Simulation summary

According to HSE06 on r2SCAN geometries, an O atom (bonded to 3 In at 2.06 to 2.15 Å) in amorphous In-Ga-Zn-O (In:Ga:Zn = 2:1:1) (pristine, quenched model 4) (remark: such values missed their lab check; a learned potential made the glass) has a C_Q(¹⁷O) of 5.77 MHz.

According to optB88-vdW//rev-vdW-DF2, CH<sub>3</sub> on γ-phase TiAl(110) with Al termination (simulation cell of 1.37 nm² in the surface plane) (remark: not checked against measurements; the surface itself rearranges) has an average adsorption energy per adsorbate at a coverage of 2.9 nm⁻² (negative if bound) of -1.98 eV, an average adsorption energy per adsorbate at a coverage of 5.8 nm⁻² (negative if bound) of -2.01 eV, an average adsorption energy per adsorbate at a coverage of 7.3 nm⁻² (negative if bound) of -1.98 eV and an average adsorption energy per adsorbate at a coverage of 10.2 nm⁻² (negative if bound) of -1.90 eV.

According to DFT (PBEsol), wurtzite GaN containing 16.7 at.% indium relative to total cations ((0001) film, equibiaxial strain +1%, one SQS realization (Ga<sub>40</sub>In<sub>8</sub>N<sub>48</sub>), single polarization domain) (remark: not checked against measurements) has a stiffness tensor element c<sub>11</sub> of 299 GPa, a stiffness tensor element c<sub>12</sub> of 110 GPa, a stiffness tensor element c<sub>13</sub> of 89 GPa, a stiffness tensor element c<sub>33</sub> of 325 GPa and a stiffness tensor element c<sub>44</sub> of 83 GPa.

According to DFT-LDA, the polar Pca2₁ phase of Hf<sub>0.5</sub>Zr<sub>0.5</sub>O<sub>2</sub> with 18.8 cat.% Ga and compensating vacancies on 4.69% of O sites (zero external stress, single Hf<sub>13</sub>Zr<sub>13</sub>Ga<sub>6</sub>O<sub>61</sub> SQS cell, lowest-lying free (unconstrained) switching path found, 32-f.u. cell) (remark: not checked against measurements) has a polarisation switching barrier of 74.0 meV per formula unit.

At the r2SCAN meta-GGA level, an In atom (bonded to 4 O; to 5 O without the defect; 3.78 Å from the defect) at an O vacancy holding one H (charge -1; as H on metal; the missing O was bonded to 1 In, 1 Ga and 2 Zn; nearest metals Ga at 1.7 Å, Zn at 1.9 Å, In at 2.4 Å, Zn at 2.5 Å and Ga at 3.5 Å) in amorphous InGaZnO4 (cooled at 3 K/ps) (remark: not checked against measurements; a learned potential made the glass; it may ionize in a larger cell; metals trap two of the electrons, and in HSE06 such forms are almost never as stable as charge +1; without the cell's charged background, about 0.2 eV higher per unit of positive charge; with the core hole its sign may differ) shows an initial-state In 1s core-level binding energy shift relative to the In average in the defect-free film of -0.08 eV and a defect-induced initial-state shift in the In 1s binding energy of the same atom of 0.06 eV.

According to HSE06 hybrid DFT, the nitrogen-on-oxygen substitutional defect in amorphous indium-gallium-zinc oxide (In:Ga:Zn molar ratio of 2:1:3) (at the oxygen site bound to zinc at 1.85 and 2.10 Å and to indium at 2.15 Å before defect formation) (remark: a learned potential made the glass; not checked against measurements, and a related check on crystals missed; one site in one model) has a ΔE<sub>rxn</sub> of O vacancy filling (½N<sub>2</sub> reference, charge 0 → -1, E<sub>F</sub> = E<sub>C</sub>, negative when favored) of 1.34 eV and a ΔE<sub>rxn</sub> of O vacancy filling (½N<sub>2</sub> reference, charge +2 → -1, E<sub>F</sub> = E<sub>C</sub>, negative when favored) of 1.49 eV.

According to DD-PBE0 on HSE06 geometries, a vacancy of Si in beta-Si3N4 (P63/m) (charge -3, spin 1/2, about Cs symmetry, nucleus: Si with 4 N at 1.66 to 1.74 Å, 1.66 Å from the atom with the most spin) (remark: the isotropic part lacks core polarization) has a ²⁹Si a<sub>iso</sub> of 26.8 MHz and an anisotropic ²⁹Si hyperfine constant b (A∥ = a + 2b) of -1.84 MHz.

According to transition-state theory on rev-vdW-DF2//r2SCAN+rVV10, the reaction Hf(NMe2)4 → C8H23HfN4* + H* (by C-H scission; Hf(NMe2)4 = tetrakis(dimethylamido)hafnium) at a full inhibitor layer of (diethylamino)trimethylsilane (bound by SiMe3(NEt2) → SiC7H18N* + ½ H2; 2.0 per nm²) on clean W(110) (1.48 nm² supercell, gas pressure 10 Pa) (remark: not checked against measurements; an unconfirmed saddle; the inhibitors move aside, over an unknown barrier; with estimated vibrations) has a log10 of the rate constant of the reverse reaction in s⁻¹ at 250 °C of 6.4 and a log10 of the reaction probability per surface collision at 250 °C of -17.7.

At the ωB97M-V/C-PCM//B3LYP-D4 level, the NH<sub>3</sub>-promoted aqueous-phase hydrolysis of the Zr-O linkage in the Zr(OH)<sub>3</sub>-OZr(OH)<sub>3</sub> cluster representing ZrO<sub>2</sub> (hydrolysis in 1 M etchant with 3 extra explicit solvent waters) (remark: this method missed its lab check; in ωB97M-V/SMD it lies below a neighboring minimum, so is no barrier from that side; includes the metal's uptake of water; the metal may hold too few waters; forms with a further bridge, which can be much lower, were left out) shows a relative Gibbs free energy of the Zr–O cleavage TS at 25 °C (separated reactants = 0) of -44.8 kJ/mol.

At the r2SCAN meta-GGA level, B at the (11-22)[1-100] symmetric tilt grain boundary in hcp Ru (one solute atom per 0.95 nm²) (remark: this method missed its lab check) shows a minimum segregation energy over all sites, relative to an interstitial site in bulk Ru (negative if bound) of -1.52 eV.

According to r2SCAN+rVV10, the reaction SiH4 → SiH3* + H* on Ge(100)-(2×1) with two H per dimer, one on each dimer atom (lateral cell area: 1.28 nm²) has a d<sub>TS</sub>(Si–Ge) of the bond formed in the reaction of 3.46 Å, a d<sub>TS</sub>(H–Ge) of the bond formed in the reaction of 1.93 Å, a d<sub>TS</sub>(Si–H) of the bond cleaved in the reaction of 1.52 Å and a lower bound on ν<sub>imag</sub> of the transition state of 133 cm⁻¹.

According to r2SCAN meta-GGA, an O atom (bonded to 3 In and 1 Ga; 3.68 Å from the defect) at an O vacancy (charge 0; the missing O was bonded to 1 In and 2 Ga; nearest metals Ga at 1.4 Å, In at 1.9 Å, Ga at 2.0 Å, In at 3.5 Å and In at 3.6 Å) in amorphous In-Ga-Zn-O (In:Ga:Zn = 4:1:1) (remark: not checked against measurements; a learned potential made the glass; with the core hole its sign may differ) has an initial-state O 1s core-level binding energy shift relative to the O average in the defect-free film of 0.30 eV and a defect-induced initial-state shift in the O 1s binding energy of the same atom of 0.09 eV.